orthorhombic HfCdCs2S4 (space group No. 70)
functional: r2SCAN+rVV10
calculated density: 4.31 g/cm3
decomposition energy ΔEd (compound minus competing phases): 76 meV per atom
cohesive energy of the solid: 4.19 eV per atom

tetragonal Bi2HgNb5Ta10 (space group No. 123)
functional: DFT-r2SCAN
calculated density: 13.24 g/cm3
decomposition energy ΔEd (compound minus competing phases): 27 meV per atom
cohesive energy of the solid: 6.49 eV per atom
DOS at EF: 1.00 per eV per atom

AgPd3O6 (space group Cmmm)
functional: DFT-r2SCAN
calculated density: 7.60 g/cm3
cohesive energy of the solid: 3.71 eV per atom
DOS at EF: 0.203 per eV per atom

tetragonal BiAg2Y5 (space group No. 140)
functional: DFT-PBEsol
calculated density: 6.83 g/cm3
decomposition energy ΔEd (compound minus competing phases): 15 meV per atom
DOS at EF: 0.99 per eV per atom

monoclinic ordered Mg0.5Zn0.5Sn0.5Ge0.5N2 (space group No. 7)
functional: DFT-r2SCAN
calculated density: 5.56 g/cm3
decomposition energy ΔEd (compound minus competing phases): 7 meV per atom
cohesive energy of the solid: 4.10 eV per atom

tetragonal ordered Ba0.5Sr0.5Sc3TiOs3Sb (space group No. 99)
functional: DFT-r2SCAN
calculated density: 8.60 g/cm3
decomposition energy ΔEd (compound minus competing phases): 6 meV per atom
cohesive energy of the solid: 5.79 eV per atom
DOS at EF: 0.48 per eV per atom

rhombohedral GeTe
functional: DFT-r2SCAN
calculated density: 5.95 g/cm3
decomposition energy ΔEd (compound minus competing phases): 35 meV per atom
cohesive energy of the solid: 3.10 eV per atom
observed: density = 6.2 g/cm³ (approximate), cohesive energy = 589 kJ/mol, or 3.05 eV per atom (heats of formation)

orthorhombic RhY4Se3 (space group No. 63)
functional: DFT-r2SCAN
calculated density: 5.81 g/cm3
decomposition energy ΔEd (compound minus competing phases): 152 meV per atom
cohesive energy of the solid: 5.31 eV per atom
DOS at EF: 0.44 per eV per atom

GdBi8Ge7SbTe19 (space group Cm)
functional: r2SCAN+rVV10
calculated density: 7.10 g/cm3
decomposition energy ΔEd (compound minus competing phases): 59 meV per atom
cohesive energy of the solid: 3.11 eV per atom

cubic PaYO4 (space group No. 227)
functional: SCAN
calculated density: 8.22 g/cm3

monoclinic Ti2K2O5 (space group No. 12)
functional: DFT-r2SCAN
calculated density: 2.73 g/cm3
decomposition energy ΔEd (compound minus competing phases): 24 meV per atom
cohesive energy of the solid: 5.70 eV per atom

Zn2Al (space group Pmma)
functional: DFT-r2SCAN
calculated density: 5.84 g/cm3
decomposition energy ΔEd (compound minus competing phases): 43 meV per atom
cohesive energy of the solid: 2.13 eV per atom
DOS at EF: 0.29 per eV per atom

orthorhombic NiFeAs2 (space group No. 51)
functional: DFT-r2SCAN
calculated density: 7.59 g/cm3
decomposition energy ΔEd (compound minus competing phases): 34 meV per atom
cohesive energy of the solid: 3.94 eV per atom
DOS at EF: 0.54 per eV per atom

triclinic V8Ni11O32 (space group No. 2)
functional: r2SCAN+U
calculated density: 4.72 g/cm3
decomposition energy ΔEd (compound minus competing phases): 40 meV per atom

LaTe3 (space group P21/m)
functional: vdW-DF-cx
calculated density: 6.33 g/cm3
decomposition energy ΔEd (compound minus competing phases): 224 meV per atom
DOS at EF: 0.70 per eV per atom
observed: LaTe3 (orthorhombic (pseudotetragonal), Cmcm): density = 6.88 g/cm³

cubic KMn2P3O12 (space group No. 198)
functional: r2SCAN+U
calculated density: 3.31 g/cm3
decomposition energy ΔEd (compound minus competing phases): 22 meV per atom

ScZrNi6 (space group P-6m2)
functional: DFT-r2SCAN
calculated density: 8.01 g/cm3
decomposition energy ΔEd (compound minus competing phases): 31 meV per atom
cohesive energy of the solid: 5.08 eV per atom
DOS at EF: 0.76 per eV per atom

orthorhombic TcNbO4 (space group No. 60)
functional: DFT-r2SCAN
calculated density: 6.49 g/cm3
cohesive energy of the solid: 6.28 eV per atom
DOS at EF: 0.062 per eV per atom

orthorhombic VNiCuO4 (space group No. 63)
functional: r2SCAN+rVV10
calculated density: 5.36 g/cm3
decomposition energy ΔEd (compound minus competing phases): 23 meV per atom
cohesive energy of the solid: 5.39 eV per atom

cubic Al7W17Ti8 (space group No. 225)
functional: DFT-r2SCAN
calculated density: 12.17 g/cm3
decomposition energy ΔEd (compound minus competing phases): 140 meV per atom
cohesive energy of the solid: 6.27 eV per atom
DOS at EF: 0.88 per eV per atom

trigonal Mo3N3H (space group No. 164)
functional: DFT-r2SCAN
calculated density: 8.30 g/cm3
cohesive energy of the solid: 5.23 eV per atom
DOS at EF: 0.35 per eV per atom

Lu2Ni2O7 (space group C2/m)
functional: r2SCAN+U
calculated density: 6.38 g/cm3
decomposition energy ΔEd (compound minus competing phases): 333 meV per atom

rhombohedral Sn2SrAs2 (space group No. 166)
functional: rev-vdW-DF2
calculated density: 5.61 g/cm3
decomposition energy ΔEd (compound minus competing phases): -56 meV per atom
DOS at EF: 0.03 per eV per atom

Be2PN3 (space group Cc)
functional: DFT-r2SCAN
calculated density: 3.24 g/cm3
cohesive energy of the solid: 5.39 eV per atom